Computed values

formula  space group  case  method  remark  result
cubic ordered In0.25Al0.75As  P-43m  Sr_In, ordered alloy, under the most favorable growth conditions for the defect, Δμ_Sr = -2.57 eV and Δμ_In = -0.67 eV relative to the elemental phases  r2SCAN with HSE06 band edges + a polaron self-interaction correction  not checked against measurements  charge-state 0 formation energy (EF at the VB maximum) 2.85 eV
B-Nb2O5  C2/c  Zr on Nb's site, in the growth that favours it most, with chemical potentials relative to the elements of -9.04 eV for Zr and -7.36 eV for Nb  r2SCAN with HSE06 band edges  not checked against measurements  charge-state +1 formation energy (EF at the VB maximum) 0.89 eV
3R-MoS2  -  Gd_Mo, dopant-favourable growth limit, (Δμ_Gd, Δμ_Mo) = (-6.14, -2.97) eV with respect to the elements  r2SCAN+rVV10 with HSE06 band edges  the guest's 4f shell is frozen; not checked against measurements  charge-state -1 formation energy (EF at the VB maximum) 4.52 eV; charge-state -2 formation energy (EF at the VB maximum) 5.33 eV; E_form (EF at midgap) 3.81 eV
stibnite Sb2S3  -  substitutional vanadium impurity at the Sb site, Wyckoff 4c, CN = 5 (S), d_avg = 2.70 Å, growth conditions minimizing the formation energy, with μ_V − μ_V(element) = -2.41 eV and μ_Sb − μ_Sb(element) = 0 eV  r2SCAN+rVV10 with HSE06 band edges  not checked against measurements  charge-state +2 formation energy (EF at the VB maximum) -0.27 eV; charge-state +1 formation energy (EF at the VB maximum) 0.20 eV; charge-state 0 formation energy (EF at the VB maximum) 0.96 eV; charge-state -1 formation energy (EF at the VB maximum) 2.04 eV; charge-state -2 formation energy (EF at the VB maximum) 3.70 eV; charge-state -3 formation energy (EF at the VB maximum) 5.09 eV
MgZn3Se4  P-43m  Rh on Mg's site, an ordered alloy, in the growth that favours it most, with chemical potentials relative to the elements of -0.02 eV for Rh and -2.1 eV for Mg  r2SCAN with HSE06 band edges  the defect may not keep this charge in a larger cell; an unsure finite-size correction; not checked against measurements  charge-state +3 formation energy (EF at the VB maximum) 0.71 eV
monoclinic Bi1 Sb1 Te3  P2/m  W_Bi, ordered alloy, under the most favorable growth conditions for the defect, Δμ_W = 0 eV and Δμ_Bi = -0.42 eV relative to the elemental phases  r2SCAN+rVV10 with HSE06 band edges  an unsure finite-size correction; not checked against measurements  charge-state +3 formation energy (EF at the VB maximum) 1.32 eV; charge-state +2 formation energy (EF at the VB maximum) 1.44 eV; charge-state +1 formation energy (EF at the VB maximum) 1.53 eV; charge-state 0 formation energy (EF at the VB maximum) 1.50 eV; E_form (EF at midgap) 1.50 eV
luzonite-type Ga0.75Al0.25As  -  Co_Al, ordered alloy, under the most favorable growth conditions for the defect, Δμ_Co = -0.17 eV and Δμ_Al = -0.91 eV relative to the elemental phases  r2SCAN with HSE06 band edges  not converged with the cell's size; not checked against measurements  charge-state 0 formation energy (EF at the VB maximum) 1.64 eV